Computed values

| Compound | Symmetry | Method | Remark | Result |
|---|---|---|---|---|
| tetragonal Fe₄ZnAl₅ | P4/m, no. 83 | r2SCAN | the magnetic order is undecided | net spin moment 0.00 Bohr magnetons per atom |
| Zr2Mn5Sn3 | I4/mmm | r2SCAN | the magnetic order is undecided | highest magnetic moment on any atom 4.03 μB; saturation magnetic polarisation J_s 0.00 T; magnitude of the spin polarisation P at the Fermi energy 0.00 %; E(lowest non-FM order) − E(FM) -71 meV per magnetic atom |
| rhombohedral ZnSnSb₂ | R3m, no. 160 | r2SCAN+rVV10 | - | V/N 31.0 Å³ per atom |
| tetragonal SrLaAlO₄ | I4mm, no. 107 | r2SCAN | - | bulk modulus K 161 GPa |